Simulation summary

Compound  Space group  Theory  Result
ZnPtO3  R-3  r2SCAN  √⟨u_c²⟩ of Zn at 298 K 0.094 Å; rms displacement of Zn perpendicular to c at 298 K 0.078 Å; √⟨u_c²⟩ of Pt at 298 K 0.067 Å; rms displacement of Pt perpendicular to c at 298 K 0.056 Å; √⟨u_c²⟩ of O at 298 K 0.085 Å; rms displacement of O perpendicular to c at 298 K 0.075 Å
Ba2Bi2O2Te3  C2/m  r²SCAN+rVV10  rms displacement of O along the a axis at 298 K 0.114 Å; r.m.s. amplitude of vibration of oxygen parallel to the b axis at 298 K 0.111 Å; √⟨u_c²⟩ of O at 298 K 0.103 Å; rms displacement of Te along the a axis at 298 K 0.116 Å; r.m.s. amplitude of vibration of tellurium parallel to the b axis at 298 K 0.106 Å; √⟨u_c²⟩ of Te at 298 K 0.134 Å